Relaxed structures from a DFT study of Pt at the Σ17 (530)[001] symmetric tilt grain boundary in bcc Mo

They can include metastable forms and reference structures, such as a clean host or a free molecule. Learned potentials proposed many of the starting structures, and made any amorphous part.

A slab (144 Mo and 1 Pt atoms), relaxed in r2SCAN with the first 24 atoms held:
145
Lattice="9.4523 0 0 4.7262 9.186 0 0 0 38.2" pbc="T T F"
Mo 6.023 6.921 17.161
Mo 9.173 6.921 17.161
Mo 12.324 6.921 17.161
Mo 4.504 4.785 17.497
Mo 7.655 4.785 17.497
Mo 10.805 4.785 17.497
Mo 2.467 2.535 18.453
Mo 5.617 2.535 18.453
Mo 8.768 2.535 18.453
Mo 0.922 0.34 18.576
Mo 4.073 0.34 18.576
Mo 7.224 0.34 18.576
Mo 3.309 4.919 19.626
Mo 6.46 4.919 19.626
Mo 9.611 4.919 19.626
Mo 4.865 7.111 19.786
Mo 8.016 7.111 19.786
Mo 11.166 7.111 19.786
Mo 2.136 0.156 20.697
Mo 5.287 0.156 20.697
Mo 8.438 0.156 20.697
Mo 3.657 2.296 21.05
Mo 6.808 2.296 21.05
Mo 9.958 2.296 21.05
Pt 9.079 6.237 6.099
Mo 7.475 4.054 6.44
Mo 10.677 4.054 6.434
Mo 4.351 4.034 6.484
Mo 2.793 2.07 6.912
Mo 5.909 2.069 6.913
Mo 9.08 2.158 6.877
Mo 9.071 9.076 7.404
Mo 5.914 9.102 7.478
Mo 12.233 9.099 7.476
Mo 7.394 7.008 7.904
Mo 10.75 7.007 7.905
Mo 4.345 6.969 7.96
Mo 2.778 4.775 8.414
Mo 5.915 4.774 8.417
Mo 9.073 4.763 8.448
Mo 4.349 2.567 9.039
Mo 7.499 2.602 9.022
Mo 10.65 2.602 9.021
Mo 2.768 0.429 9.538
Mo 5.919 0.427 9.537
Mo 9.068 0.446 9.537
Mo 9.072 7.458 10.029
Mo 5.913 7.455 10.078
Mo 12.232 7.454 10.081
Mo 4.349 5.298 10.617
Mo 7.498 5.307 10.594
Mo 10.652 5.307 10.593
Mo 2.769 3.145 11.167
Mo 5.923 3.144 11.168
Mo 9.072 3.146 11.169
Mo 1.195 0.983 11.712
Mo 4.345 0.971 11.71
Mo 7.495 0.983 11.712
Mo 4.346 8.013 12.23
Mo 7.498 8.01 12.23
Mo 10.645 8.009 12.231
Mo 5.926 5.853 12.783
Mo 9.076 5.86 12.769
Mo 12.226 5.855 12.784
Mo 4.347 3.682 13.321
Mo 7.498 3.687 13.316
Mo 10.648 3.687 13.316
Mo 2.765 1.529 13.869
Mo 5.915 1.53 13.868
Mo 9.067 1.531 13.871
Mo 9.069 8.548 14.403
Mo 5.919 8.55 14.403
Mo 12.22 8.55 14.403
Mo 4.371 6.406 14.925
Mo 7.523 6.406 14.926
Mo 10.673 6.406 14.927
Mo 2.802 4.207 15.455
Mo 5.952 4.206 15.455
Mo 9.103 4.21 15.451
Mo 1.131 2.084 16.062
Mo 4.282 2.083 16.063
Mo 7.433 2.085 16.061
Mo 7.425 9.075 16.514
Mo 10.576 9.075 16.514
Mo 13.727 9.075 16.515
Mo 5.074 4.442 21.68
Mo 8.225 4.442 21.68
Mo 11.375 4.443 21.68
Mo 3.503 6.641 22.147
Mo 6.654 6.641 22.147
Mo 9.804 6.641 22.148
Mo 5.165 8.767 22.747
Mo 8.316 8.767 22.747
Mo 11.466 8.767 22.747
Mo 2.012 1.775 23.276
Mo 5.162 1.775 23.276
Mo 8.313 1.775 23.276
Mo 3.561 3.919 23.8
Mo 6.712 3.919 23.8
Mo 9.863 3.919 23.8
Mo 5.134 6.085 24.33
Mo 8.285 6.085 24.33
Mo 11.436 6.085 24.33
Mo 6.717 8.242 24.885
Mo 9.868 8.242 24.885
Mo 13.018 8.242 24.885
Mo 3.567 1.227 25.427
Mo 6.718 1.227 25.427
Mo 9.869 1.227 25.427
Mo 1.988 3.381 25.973
Mo 5.139 3.381 25.974
Mo 8.29 3.381 25.973
Mo 3.563 5.531 26.489
Mo 6.714 5.531 26.489
Mo 9.865 5.531 26.489
Mo 5.138 7.701 27.033
Mo 8.289 7.701 27.033
Mo 11.44 7.701 27.033
Mo 1.992 0.673 27.6
Mo 5.143 0.673 27.6
Mo 8.294 0.673 27.6
Mo 3.564 2.819 28.148
Mo 6.715 2.819 28.148
Mo 9.865 2.819 28.148
Mo 5.138 4.99 28.664
Mo 8.289 4.99 28.664
Mo 11.44 4.99 28.664
Mo 6.717 7.143 29.167
Mo 9.867 7.143 29.167
Mo 13.018 7.143 29.167
Mo 0.414 0.15 29.788
Mo 3.565 0.15 29.788
Mo 6.716 0.15 29.788
Mo 1.987 2.35 30.269
Mo 5.138 2.35 30.269
Mo 8.288 2.35 30.269
Mo 3.564 4.479 30.733
Mo 6.715 4.479 30.733
Mo 9.866 4.479 30.733
Mo 5.141 6.658 31.291
Mo 8.292 6.658 31.291
Mo 11.442 6.658 31.291
Mo 6.721 8.616 31.711
Mo 9.872 8.616 31.711
Mo 13.023 8.616 31.711

A slab (143 Mo and 1 Pt atoms), relaxed in r2SCAN with the first 24 atoms held:
144
Lattice="9.4523 0 0 4.7262 9.186 0 0 0 38.2" pbc="T T F"
Mo 6.023 6.921 17.161
Mo 9.173 6.921 17.161
Mo 12.324 6.921 17.161
Mo 4.504 4.785 17.497
Mo 7.655 4.785 17.497
Mo 10.805 4.785 17.497
Mo 2.467 2.535 18.453
Mo 5.617 2.535 18.453
Mo 8.768 2.535 18.453
Mo 0.922 0.34 18.576
Mo 4.073 0.34 18.576
Mo 7.224 0.34 18.576
Mo 3.309 4.919 19.626
Mo 6.46 4.919 19.626
Mo 9.611 4.919 19.626
Mo 4.865 7.111 19.786
Mo 8.016 7.111 19.786
Mo 11.166 7.111 19.786
Mo 2.136 0.156 20.697
Mo 5.287 0.156 20.697
Mo 8.438 0.156 20.697
Mo 3.657 2.296 21.05
Mo 6.808 2.296 21.05
Mo 9.958 2.296 21.05
Mo 4.355 4.059 6.492
Mo 7.505 4.059 6.492
Mo 10.656 4.059 6.492
Mo 2.774 2.102 6.912
Mo 5.925 2.101 6.912
Mo 9.076 2.101 6.912
Mo 5.923 9.108 7.47
Mo 9.074 9.108 7.47
Mo 12.225 9.108 7.47
Mo 4.346 6.979 7.934
Mo 7.497 6.979 7.934
Mo 10.647 6.979 7.934
Mo 2.773 4.779 8.415
Mo 5.924 4.779 8.415
Mo 9.075 4.779 8.415
Mo 4.349 2.586 9.036
Mo 7.5 2.586 9.036
Mo 10.651 2.586 9.036
Mo 2.77 0.433 9.539
Mo 5.921 0.433 9.539
Mo 9.072 0.433 9.539
Mo 5.923 7.448 10.055
Mo 9.074 7.448 10.055
Mo 12.224 7.448 10.055
Mo 4.351 5.302 10.602
Mo 7.502 5.302 10.602
Mo 10.653 5.302 10.602
Mo 2.771 3.145 11.17
Mo 5.922 3.145 11.17
Mo 9.073 3.145 11.17
Mo 1.196 0.975 11.714
Mo 4.346 0.975 11.714
Mo 7.497 0.975 11.714
Mo 4.346 8.01 12.229
Mo 7.497 8.01 12.229
Mo 10.648 8.01 12.229
Mo 5.926 5.857 12.776
Mo 9.077 5.857 12.776
Mo 12.228 5.857 12.776
Mo 4.349 3.685 13.319
Mo 7.5 3.685 13.319
Mo 10.65 3.685 13.319
Mo 2.766 1.53 13.871
Mo 5.917 1.53 13.871
Mo 9.068 1.529 13.871
Mo 5.919 8.549 14.402
Mo 9.07 8.549 14.402
Mo 12.221 8.549 14.402
Mo 4.373 6.406 14.927
Mo 7.524 6.406 14.927
Mo 10.674 6.406 14.927
Mo 2.802 4.208 15.453
Mo 5.952 4.208 15.452
Mo 9.103 4.208 15.453
Mo 1.131 2.083 16.062
Mo 4.282 2.083 16.061
Mo 7.433 2.083 16.062
Mo 7.426 9.075 16.515
Mo 10.577 9.075 16.515
Mo 13.727 9.075 16.515
Mo 5.074 4.442 21.679
Mo 8.225 4.442 21.681
Mo 11.375 4.442 21.68
Mo 9.807 6.641 22.146
Mo 3.504 6.639 22.15
Mo 6.656 6.64 22.151
Mo 5.166 8.763 22.743
Mo 8.317 8.767 22.747
Mo 11.468 8.769 22.747
Mo 2.012 1.774 23.275
Mo 5.165 1.774 23.276
Mo 8.318 1.774 23.276
Mo 3.563 3.916 23.8
Mo 6.714 3.916 23.8
Mo 9.865 3.924 23.801
Mo 5.135 6.083 24.329
Mo 8.287 6.084 24.332
Mo 11.437 6.086 24.333
Mo 6.719 8.24 24.886
Mo 9.869 8.238 24.884
Mo 13.02 8.239 24.885
Mo 3.573 1.222 25.432
Mo 6.72 1.223 25.431
Mo 9.874 1.227 25.42
Mo 1.992 3.381 25.964
Mo 5.141 3.381 25.971
Mo 8.293 3.381 25.969
Mo 3.569 5.529 26.488
Mo 6.717 5.528 26.487
Mo 9.868 5.539 26.511
Mo 5.141 7.698 27.036
Mo 8.299 7.698 27.043
Mo 11.438 7.701 27.047
Mo 1.986 0.673 27.586
Mo 5.148 0.671 27.592
Mo 8.307 0.67 27.585
Mo 3.571 2.823 28.148
Mo 6.714 2.822 28.147
Mo 9.869 2.82 28.141
Mo 5.141 4.974 28.67
Mo 8.295 4.991 28.659
Mo 11.441 4.989 28.656
Mo 6.717 7.131 29.18
Mo 13.025 7.132 29.181
Mo 9.87 7.176 29.23
Mo 3.517 0.187 29.736
Mo 6.775 0.192 29.744
Mo 0.42 0.135 29.818
Mo 5.14 2.269 30.285
Mo 1.984 2.374 30.254
Mo 8.313 2.364 30.251
Mo 9.869 4.467 30.748
Mo 3.589 4.464 30.756
Mo 6.704 4.468 30.753
Mo 8.247 6.568 31.245
Mo 11.501 6.567 31.236
Mo 5.149 6.664 31.279
Mo 6.785 8.642 31.703
Pt 9.874 8.681 31.709
Mo 12.967 8.653 31.702

A slab (143 Mo and 1 Pt atoms), relaxed in r2SCAN with the first 24 atoms held:
144
Lattice="9.4523 0 0 4.7262 9.186 0 0 0 38.2" pbc="T T F"
Mo 6.023 6.921 17.161
Mo 9.173 6.921 17.161
Mo 12.324 6.921 17.161
Mo 4.504 4.785 17.497
Mo 7.655 4.785 17.497
Mo 10.805 4.785 17.497
Mo 2.467 2.535 18.453
Mo 5.617 2.535 18.453
Mo 8.768 2.535 18.453
Mo 0.922 0.34 18.576
Mo 4.073 0.34 18.576
Mo 7.224 0.34 18.576
Mo 3.309 4.919 19.626
Mo 6.46 4.919 19.626
Mo 9.611 4.919 19.626
Mo 4.865 7.111 19.786
Mo 8.016 7.111 19.786
Mo 11.166 7.111 19.786
Mo 2.136 0.156 20.697
Mo 5.287 0.156 20.697
Mo 8.438 0.156 20.697
Mo 3.657 2.296 21.05
Mo 6.808 2.296 21.05
Mo 9.958 2.296 21.05
Mo 4.352 4.057 6.492
Mo 7.503 4.056 6.492
Mo 10.654 4.057 6.492
Mo 2.772 2.099 6.912
Mo 5.923 2.099 6.912
Mo 9.073 2.099 6.911
Mo 5.921 9.106 7.47
Mo 9.072 9.106 7.47
Mo 12.222 9.106 7.47
Mo 4.343 6.977 7.934
Mo 7.494 6.977 7.934
Mo 10.645 6.977 7.934
Mo 2.771 4.777 8.415
Mo 5.922 4.777 8.415
Mo 9.072 4.777 8.415
Mo 4.347 2.585 9.036
Mo 7.498 2.585 9.036
Mo 10.649 2.585 9.036
Mo 2.768 0.432 9.539
Mo 5.919 0.432 9.539
Mo 9.07 0.432 9.539
Mo 5.921 7.447 10.055
Mo 9.072 7.447 10.055
Mo 12.222 7.447 10.055
Mo 4.349 5.301 10.602
Mo 7.5 5.301 10.602
Mo 10.651 5.301 10.603
Mo 2.77 3.143 11.17
Mo 5.921 3.143 11.17
Mo 9.071 3.143 11.17
Mo 1.194 0.973 11.714
Mo 4.345 0.974 11.714
Mo 7.495 0.973 11.714
Mo 4.345 8.009 12.229
Mo 7.495 8.009 12.229
Mo 10.646 8.009 12.229
Mo 5.925 5.856 12.776
Mo 9.076 5.856 12.776
Mo 12.226 5.856 12.776
Mo 4.347 3.684 13.319
Mo 7.498 3.684 13.319
Mo 10.649 3.685 13.319
Mo 2.765 1.529 13.871
Mo 5.915 1.529 13.871
Mo 9.066 1.529 13.871
Mo 5.918 8.548 14.403
Mo 9.069 8.548 14.402
Mo 12.22 8.548 14.402
Mo 4.372 6.406 14.927
Mo 7.523 6.406 14.927
Mo 10.674 6.406 14.927
Mo 2.802 4.208 15.452
Mo 5.952 4.208 15.452
Mo 9.103 4.208 15.452
Mo 1.131 2.083 16.062
Mo 4.282 2.083 16.062
Mo 7.432 2.083 16.062
Mo 7.425 9.075 16.515
Mo 10.576 9.075 16.515
Mo 13.727 9.075 16.515
Mo 5.074 4.44 21.679
Mo 8.224 4.443 21.683
Mo 11.376 4.443 21.683
Mo 3.506 6.641 22.147
Mo 6.652 6.64 22.146
Mo 9.805 6.64 22.146
Mo 5.164 8.771 22.75
Mo 8.314 8.764 22.747
Mo 11.466 8.764 22.748
Mo 2.011 1.774 23.278
Mo 5.162 1.773 23.275
Mo 8.313 1.774 23.277
Mo 3.561 3.919 23.8
Mo 6.71 3.918 23.799
Mo 9.862 3.916 23.799
Mo 5.132 6.085 24.325
Mo 8.285 6.083 24.337
Mo 11.431 6.082 24.336
Mo 6.716 8.237 24.881
Mo 9.866 8.24 24.885
Mo 13.017 8.239 24.883
Mo 3.568 1.225 25.424
Mo 6.717 1.225 25.425
Mo 9.868 1.23 25.441
Mo 1.984 3.378 25.975
Mo 5.139 3.377 25.972
Mo 8.291 3.378 25.973
Mo 3.569 5.531 26.483
Mo 6.705 5.531 26.482
Mo 9.864 5.525 26.492
Mo 5.138 7.694 27.034
Mo 8.29 7.7 27.035
Mo 11.438 7.7 27.033
Mo 1.99 0.668 27.588
Mo 5.141 0.663 27.603
Mo 8.292 0.669 27.59
Mo 3.559 2.809 28.149
Mo 6.718 2.809 28.147
Mo 9.864 2.836 28.174
Mo 8.253 4.996 28.628
Mo 11.475 4.998 28.631
Mo 5.138 4.984 28.685
Mo 6.718 7.148 29.173
Mo 9.865 7.116 29.18
Mo 13.014 7.148 29.175
Mo 0.414 0.145 29.782
Mo 3.564 0.146 29.774
Mo 6.71 0.147 29.771
Mo 2.02 2.28 30.243
Mo 8.256 2.274 30.251
Mo 5.135 2.371 30.258
Mo 3.526 4.471 30.713
Mo 6.75 4.467 30.71
Pt 9.865 4.496 30.738
Mo 5.142 6.654 31.294
Mo 8.289 6.732 31.338
Mo 11.449 6.736 31.339
Mo 9.866 8.624 31.73
Mo 13.031 8.592 31.747
Mo 6.707 8.588 31.751
